Computed values

r²SCAN molecular dynamics gives the recoil ejection of O from the surface of initially bare TiN(100), then modified (added O: 16.8 per nm²) (kick along the outward normal to the O atom, which has 2 O-Ti bonds to the surface and lies 3.24 Å below the highest atom, 0.71 nm² cell at 0 K) (remark: not checked against measurements; from the kinematics of one elastic head-on hit from behind, so not a sputtering threshold) a minimum He projectile energy E_min for the threshold recoil of 15.8 eV, a minimum Ne projectile energy E_min for the threshold recoil of 10.3 eV, a minimum Ar projectile energy E_min for the threshold recoil of 12.4 eV, a minimum Kr projectile energy E_min for the threshold recoil of 18.8 eV, a minimum Xe projectile energy E_min for the threshold recoil of 26.2 eV and a minimum incident electron energy to transfer the threshold recoil energy of 69.3 keV.